A complex of a substitutional C impurity and a substitutional Au impurity (C<sub>Si</sub>–Au<sub>Si</sub>) in c-silicon (charge -1, spin 1, about C3v symmetry, nucleus: Si with 3 Si at 2.35 Å and 1 Au at 2.47 Å, 2.47 Å from the atom with the most spin, mean of 3 alike) was studied in r2SCAN on HSE06 geometries (remark: the isotropic part lacks core polarization), where its ²⁹Si Fermi contact term equals -94.4 MHz and its axial spin-dipolar term b of the ²⁹Si A-tensor (A∥ = a<sub>iso</sub> + 2b) equals -13.9 MHz.